an independent-particle absorption spectrum (r²SCAN+rVV10, shifted to HSE06's gap) run on F3OSb [P-1] finished: birefringence Δn at 589 nm = 0.101, n at 589 nm = 1.64, theoretical energy of the absorption threshold above the fundamental gap = 0.51 eV
an independent-particle absorption spectrum (r²SCAN, shifted to HSE06's gap) run on hexagonal barium metatitanate [P63/mmc] finished: birefringence Δn at 589 nm = 0.031, n at 589 nm = 2.31, theoretical energy of the absorption threshold above the fundamental gap = 0.34 eV; vs experiment: refractive index = 2.2 (hexagonal, mean index); BaTiO3 (P4mm): size of the birefringence = 0.097 (single crystal, at 450 nm)
DFT (r2SCAN) run on C4CaCdN4Se4 [P-1], gap: own, wavelength: 589, thickness: 500 finished: birefringence Δn at 589 nm = 0.684, reciprocal dispersive power = 13.4
an independent-particle absorption spectrum (r²SCAN+rVV10, shifted to HSE06's gap) run on Ga2Ra3Se6 [C2/c] finished: birefringence Δn at 589 nm = 0.086, n at 589 nm = 2.48, theoretical energy of the absorption threshold above the fundamental gap = 0.25 eV
an independent-particle absorption spectrum (r²SCAN+rVV10, shifted to HSE06's gap) run on scandium oxide chloride (ScOCl) [Pmmn] finished: birefringence Δn at 589 nm = 0.109, n at 589 nm = 1.88, theoretical energy of the absorption threshold above the fundamental gap = 0.08 eV
DFT (r2SCAN) run on calcium diazide (Ca(N3)2) [Fddd], gap: own, wavelength: 589, thickness: 500 finished: birefringence Δn at 589 nm = 0.858, reciprocal dispersive power = 17.0
an independent-particle absorption spectrum (r²SCAN+rVV10, shifted to HSE06's gap) run on silver tetrachloropalladate(II) (Ag2PdCl4) [P4/mmm] finished: birefringence Δn at 589 nm = 0.249, n at 589 nm = 2.15, theoretical energy of the absorption threshold above the fundamental gap = 1.13 eV